Simulation summary

[rev-vdW-DF2] a-SiO₂ surface at a coverage of 4.1 OH/nm², band of the Si-O stretch of O bonded to Hf and Si (mixed with the antisymmetric Hf-O stretch of O bonded to Hf and Si; the lower in wavenumber of 2 such; one mode per cell) at the reacting site before the step (O)2HfCl2* + H2O → (O)2HfCl(OH)* + HCl (earlier: HfCl4 binds at O-H and loses Cl as HCl, then the grafted group loses Cl as HCl to another O-H), cell area 1.5 nm² (remark: not checked against measurements; one small patch, and a learned potential made the glass): infrared intensity (per cell, field normal to the surface) = 18 km/mol